1. ZnBeS<sub>2</sub> (space group #122), calculated at 600 K: r²SCAN phonon thermal conductivity 9.0 W/mK, κ<sub>L</sub> (isotopically pure) 9.2 W/mK, phonon thermal conductivity for a grain size of 100 nm 4.3 W/mK, lattice heat diffusivity 3.9 mm²/s, heat capacity at constant volume (C<sub>v</sub>) 2.33 MJ/(m³ K), C<sub>v</sub>-weighted anharmonic phonon linewidth as % of frequency 1.6
2. MgZnGe<sub>2</sub>O<sub>6</sub> (space group #15), calculated at 600 K: r²SCAN phonon frequency below which 50% of the heat is carried 65 cm-1, phonon frequency below which 90% of the heat is carried 272 cm-1
3. Ge3F8 (space group P21/c), electrons: HSE06 + spin-orbit coupling S (300 K, doping 1e+18 cm⁻³) -601 μV/K, S (300 K, doping 1e+19 cm⁻³) -404 μV/K, S (300 K, doping 1e+20 cm⁻³) -218 μV/K, S (300 K, doping 1e+21 cm⁻³) -71 μV/K
4. tetragonal RbK2PdF5 (space group P4/mbm): r²SCAN (remark: has imaginary modes; without LO-TO splitting) highest Γ-point phonon frequency 551 cm-1
5. Cu<sub>2</sub>InGaTe<sub>2</sub>Se<sub>2</sub> (space group #5): r2SCAN and r2SCAN+rVV10 static dielectric constant ε<sub>0</sub> 13.7
6. KMnBr<sub>3</sub> (space group #62), calculated at 300 K: r2SCAN+U+rVV10 cubic force at classical thermal amplitudes (% of harmonic) 26, four-phonon share of heat-carrying phonon scattering in per cent 11, percentage of lattice thermal conductivity from wave-like tunnelling 24
7. CdAlAsSe (space group #160): r²SCAN (remark: signs depend on the cell's orientation) second-order nonlinear coefficient d<sub>33</sub> 41.0 pm/V, second-order nonlinear coefficient d<sub>22</sub> -23.4 pm/V, second-order nonlinear coefficient d<sub>31</sub> -18.7 pm/V
8. Tl<sub>2</sub>TeI<sub>2</sub>Cl<sub>4</sub> (space group #87): r2SCAN+rVV10 rms vibrational amplitude of thallium along a single axis at T = 298 K 0.228 Å, rms vibrational amplitude of tellurium along a single axis at T = 298 K 0.140 Å, rms vibrational amplitude of iodine along a single axis at T = 298 K 0.169 Å, rms vibrational amplitude of chlorine along a single axis at T = 298 K 0.192 Å
9. RbGeIO<sub>6</sub> (space group #149): r²SCAN constant-volume specific heat (Cv, 298 K) 0.427 J g⁻¹ K⁻¹
10. C<sub>7</sub>H<sub>9</sub>N<sub>2</sub>NaO<sub>6</sub> (space group #2): r2SCAN + spin-orbit coupling (remark: The undoped crystal's own electrons and holes change the coefficient by 10 μV/K or more up to 10¹⁸ per cm³ at 900 K, and the second set's often at heavier doping and lower temperature too. Those values hang on the gap, and on giving electrons and holes the same relaxation time. r2SCAN usually makes a gap too narrow. HSE06 gives these bands a gap of 2.17 eV; The holes are so heavy that they may hop rather than move in bands, which the calculation assumes) intrinsic carrier concentration n<sub>i</sub> at T = 900 K 2.6e+17 cm⁻³
11. Eu<sub>2</sub>Sn<sub>2</sub>O<sub>7</sub> (space group #227), calculated at 600 K: r²SCAN median free path of the heat carriers 68 nm, median v<sub>g</sub> (heat carriers) 3.4 km s⁻¹, median lifetime of heat-carrying phonons 13 ps
12. LiNbO3-type MgTiO<sub>3</sub> (space group #161), hole-type charge carriers: HSE06 + spin-orbit coupling S (300 K, doping 1e+18 cm⁻³) 674 μV/K, S (300 K, doping 1e+19 cm⁻³) 476 μV/K, S (300 K, doping 1e+20 cm⁻³) 281 μV/K, S (300 K, doping 1e+21 cm⁻³) 113 μV/K
13. Cs<sub>2</sub>NaVO<sub>4</sub> (space group #11): r²SCAN rms vibrational amplitude of cesium along a single axis at T = 298 K 0.138 Å, rms vibrational amplitude of sodium along a single axis at T = 298 K 0.122 Å, rms vibrational amplitude of vanadium along a single axis at T = 298 K 0.099 Å, rms vibrational amplitude of oxygen along a single axis at T = 298 K 0.138 Å
14. Ag<sub>2</sub>BeGeS<sub>4</sub> (space group #82), electron transport: r2SCAN + spin-orbit coupling S (900 K, doping 1e+18 cm⁻³) -546 μV/K, S (900 K, doping 1e+19 cm⁻³) -354 μV/K, S (900 K, doping 1e+20 cm⁻³) -200 μV/K, S (900 K, doping 1e+21 cm⁻³) -90 μV/K
15. GaF<sub>2</sub> (space group #15), electron transport: HSE06 + spin-orbit coupling S (900 K, doping 1e+18 cm⁻³) -562 μV/K, S (900 K, doping 1e+19 cm⁻³) -365 μV/K, S (900 K, doping 1e+20 cm⁻³) -179 μV/K
16. PdInF<sub>6</sub> (space group #2): r²SCAN average on-site IFC (Pd) 486 N/m, average on-site IFC (In) 314 N/m, average on-site IFC (F) 124 N/m
17. Ca<sub>3</sub>MoO<sub>6</sub> (space group #14), calculated at 300 K: r²SCAN phonon thermal conductivity 2.3 W/mK, κ<sub>L</sub> (isotopically pure) 2.3 W/mK, phonon thermal conductivity for a grain size of 100 nm 2.0 W/mK, lattice heat diffusivity 0.89 mm²/s, heat capacity at constant volume (C<sub>v</sub>) 2.56 MJ/(m³ K), C<sub>v</sub>-weighted anharmonic phonon linewidth as % of frequency 4.9
18. rhombohedral GeTe, hole-type charge carriers: r2SCAN + spin-orbit coupling (remark: The undoped crystal's own electrons and holes change the coefficient by 10 μV/K or more up to 10¹⁸ per cm³ at 600 K and up to 10¹⁹ at 900 K, and the second set's often at heavier doping and lower temperature too. Those values hang on the gap, and on giving electrons and holes the same relaxation time. r2SCAN usually makes a gap too narrow. HSE06 gives these bands a gap of 0.61 eV) maximum power factor divided by relaxation time at 300 K with a Seebeck coefficient magnitude of at least 100 μV/K 20 ×10¹⁰ W/(m K² s)
19. Sr<sub>3</sub>Ta<sub>6</sub>Si<sub>4</sub>O<sub>26</sub> (space group #189): r²SCAN optical dielectric constant 3.77, ionic part of the relative permittivity 40.2, refractive index 1.94, birefringence magnitude 0.158, sub-bandgap reflectance 0.102, electronic polarizability 60.4 Å³ per formula unit
20. SrP (space group P-62m): HSE06 + spin-orbit coupling undoped electrical conductivity over relaxation time along the a axis at 600 K 4.2e-05 ×10¹⁸ per Ω m s, undoped electrical conductivity over relaxation time along the a axis at 900 K 0.0029 ×10¹⁸ per Ω m s, ratio of c-axis electrical conductivity to relaxation time at 600 K without doping 0.00020 ×10¹⁸ per Ω m s, ratio of c-axis electrical conductivity to relaxation time at 900 K without doping 0.014 ×10¹⁸ per Ω m s
21. Na<sub>5</sub>Y<sub>4</sub>Si<sub>4</sub>O<sub>16</sub>F (space group #82): r²SCAN static dielectric constant ε<sub>0</sub> 11.5
22. AgZnPO<sub>4</sub> (space group #14): r²SCAN formation energy relative to the convex hull 0.0 meV per atom, cohesive energy per atom 4.53 eV per atom, mass density 4.53 g/cc
23. LaPtGe (space group #109): r²SCAN average linear thermal expansion coefficient at 1000 K 10.1 10⁻⁶/K, average linear thermal expansion coefficient at 1300 K 10.2 10⁻⁶/K
24. Cs6Cr2O7 (space group P21/c): r2SCAN+U and HSE06 static dielectric constant ε<sub>0</sub> 11.2
25. Mg<sub>2</sub>TiGeN<sub>4</sub> (space group #31), electron transport: r2SCAN + spin-orbit coupling S (900 K, doping 1e+18 cm⁻³) -702 μV/K, S (900 K, doping 1e+19 cm⁻³) -504 μV/K, S (900 K, doping 1e+20 cm⁻³) -309 μV/K, S (900 K, doping 1e+21 cm⁻³) -142 μV/K
26. zinc-blende GaSb: r2SCAN+rVV10 calculated band-gap energy 0.51 eV [experiment: band gap 0.75 eV (zincblende, 300 K, direct)]
27. As<sub>2</sub>P (space group #8): r2SCAN+rVV10 and r2SCAN (remark: signs depend on the cell's orientation) e31 coefficient 0.05 C/m2, e32 coefficient -0.17 C/m2, e33 coefficient 0.09 C/m2, e35 coefficient -0.02 C/m2
28. 2H-SrNiO<sub>3</sub>: r2SCAN+U + spin-orbit coupling intrinsic S<sub>aa</sub>(900 K) 151 μV/K, intrinsic Seebeck coefficient along the c axis at 900 K -464 μV/K
29. AgInSe<sub>2</sub> (space group #166), hole-type charge carriers: r2SCAN + spin-orbit coupling (remark: The undoped crystal's own electrons and holes change the coefficient by 10 μV/K or more up to 10²¹ per cm³ at 300 K, up to 10²¹ at 600 K and up to 10²¹ at 900 K, and the second set's often at heavier doping and lower temperature too. Those values hang on the overlap, and on giving electrons and holes the same relaxation time. r2SCAN can close a real gap. HSE06 gives these bands a gap of 0.15 eV) S (300 K, doping 1e+18 cm⁻³) 34 μV/K, S (300 K, doping 1e+19 cm⁻³) 36 μV/K, S (300 K, doping 1e+20 cm⁻³) 53 μV/K, S (300 K, doping 1e+21 cm⁻³) 81 μV/K
30. NbO<sub>2</sub> (space group #14): r²SCAN (remark: without LO-TO splitting) highest Γ-point phonon frequency 742 cm-1
31. MgCd<sub>4</sub>Se<sub>5</sub> (space group #82): r2SCAN+rVV10 average on-site IFC (Mg) 98 N/m, average on-site IFC (Cd) 90 N/m, average on-site IFC (Se) 118 N/m
32. La<sub>2</sub>CoGeO<sub>6</sub> (space group #14), calculated at 300 K: r2SCAN+U phonon thermal conductivity 4.3 W/mK, κ<sub>L</sub> (isotopically pure) 4.3 W/mK, phonon thermal conductivity for a grain size of 100 nm 3.0 W/mK, lattice heat diffusivity 1.5 mm²/s, heat capacity at constant volume (C<sub>v</sub>) 2.78 MJ/(m³ K), C<sub>v</sub>-weighted anharmonic phonon linewidth as % of frequency 2.8